Zn substituting for Co at the coincidence interface of Si-terminated CoSi2(111) with Ta-terminated WC-type TaN(0001), substituting on the most compressed Co site, one solute atom per 0.86 nm², matched at 7:12 surface cells, rotated by 10.9°, TaN strained by -2.2% and -2.2% / r2SCAN (remark: not checked against measurements; an idealized interface, with no sites tried inside the TaN) / bulk-to-segregation-site energy difference for the solute, substitutional in bulk CoSi2 as reference (negative = exothermic segregation): 0.49 eV
Ag occupying an interfacial Si site in the coincidence-matched Si-terminated CoSi2(111)/β-Si3N4(0001) heterostructure, substituting for Si 0.7 Å from the interface plane, one solute atom per 0.49 nm², matched at 4:1 surface cells, rotated by 0°, Si3N4 strained by -1.2% and -1.2% / r2SCAN (remark: not checked against measurements; an idealized interface, with no sites tried inside the Si3N4; depends on the coverage, as the cell is narrow) / bulk-to-segregation-site energy difference for the solute, substitutional in bulk CoSi2 as reference (negative = exothermic segregation): -0.08 eV
Ni substituting for Si at the Σ5 (310)[001] symmetric tilt grain boundary in fluorite CoSi2, substituting for Si 2.0 Å from the boundary plane, one solute atom per 0.89 nm² / r2SCAN (remark: not checked against measurements) / bulk-to-segregation-site energy difference for the solute, substitutional in bulk CoSi2 as reference (negative = exothermic segregation): -0.50 eV